First-principles data

NbMoSi (001) (Pnma), 12.0 Å film by vdW-DF-cx (remark: doubtful: it includes the strain energy of another functional's geometry) → surface energy γ 2.86 J/m²
Hf3Co2Au3 (10-10) (P-62m), 6.0 Å film by HSE (remark: doubtful: it includes the strain energy of another functional's geometry) → surface energy γ 2.40 J/m²
ScAgCuIn (F-43m), (110) surface, 11.5 Å film by r2SCAN+D3(BJ) → surface energy γ 1.60 J/m²
Nb2VSi2 (100) (P4/mbm), 13.0 Å film by rev-vdW-DF2 (remark: doubtful: it includes the strain energy of another functional's geometry) → surface energy γ 2.78 J/m²
VIr2Zn (110) (P4/mmm), 3.9 Å film by r2SCAN+SOC → surface energy γ 2.58 J/m²
Cr3Pd7 (C2/m), (110) surface, 14.9 Å film by r²SCAN (remark: not the ground state) → surface energy γ 1.76 J/m²
LaIr2SnSb (P4/nmm), (100) surface, 4.4 Å film by HISS+SOC (remark: doubtful: it includes the strain energy of another functional's geometry) → surface energy γ 1.05 J/m²
Rb2K2CdP2 (11-20) (R-3m), 14.5 Å film by HSE → surface energy γ 0.26 J/m²
MgScNi (101) (P4/mmm), 9.1 Å film by PET-OMat-S (machine-learned potential) → surface energy γ 1.29 J/m²
Tl2HSBr (100) (P2_1/m), 6.0 Å film by DFT-LDA (remark: doubtful: it includes the strain energy of another functional's geometry) → surface energy γ 0.19 J/m²
Pt2In3 (10-10) (P-3m1), 7.9 Å film by DFT-LDA (remark: doubtful: it includes the strain energy of another functional's geometry) → surface energy γ 1.55 J/m²
Sc6S5 (110) (C2/m), 10.3 Å film by HSE (remark: doubtful: it includes the strain energy of another functional's geometry) → surface energy γ 1.15 J/m²
Na4AgI5 (11-20) (R-3m), 8.9 Å film by PET-OMat-S (machine-learned potential) → surface energy γ 0.13 J/m²
La2ScTiO6 (010) (P2_1/c), 5.7 Å film by GGA-PBEsol → surface energy γ 1.11 J/m²
Sc5NO5 (100) (C2/m), 4.7 Å film by HSE (remark: doubtful: it includes the strain energy of another functional's geometry) → surface energy γ 2.59 J/m²
Ru2CoCu (11-20) (P-6m2), 7.8 Å film by HSEsol (remark: doubtful: it includes the strain energy of another functional's geometry) → surface energy γ 2.08 J/m²